Simulation summary

## β-Si3N4(0001) slab covered with 6.0 Cl/nm² and 6.0 NH/nm², etch step (*N)2(*NH)SiCl + HF(g) + HF(g) → (*N)(*NH)SiClF + *NH + HF(g) (HF breaking the Si-N back bond (to *N), with a second HF as the proton's relay), 1.50 nm² supercell
r²SCAN+rVV10 results
remark: the saddle covers only a later part of the step
Si-F distance at the transition state (a bond that the reaction forms): 1.93 Å
F-H distance at the transition state (a bond that the reaction forms): 1.18 Å
N-H distance at the transition state (a bond that the reaction forms): 1.03 Å
transition-state F-H bond length, shorter of the two bonds broken: 1.14 angstrom
F-H distance at the TS (longer of the two bonds cleaved): 2.41 angstrom
silicon–nitrogen separation in the transition state for the bond that breaks: 2.03 angstrom

## (101) surface of α-cristobalite SiO2 with a single-silanol density of 4.9 nm⁻², etch step (*CH2)Si(CH3)3 + HF(g) + NH3(g) → *CH3 + NH3(g) + SiF(CH3)3(g) (HF breaking the last Si-C back bond, with NH3 as the proton's relay), 1.63 nm² supercell
r²SCAN+rVV10 results
remark: the saddle covers only part of the step
Si-F distance at the transition state (a bond that the reaction forms): 1.90 Å
N-H distance at the transition state (a bond that the reaction forms): 1.02 Å
C-H distance at the transition state (a bond that the reaction forms): 1.42 Å
fluorine–hydrogen separation in the transition state for the bond that breaks: 2.79 angstrom
nitrogen–hydrogen separation in the transition state for the bond that breaks: 1.36 angstrom
silicon–carbon separation in the transition state for the bond that breaks: 2.16 angstrom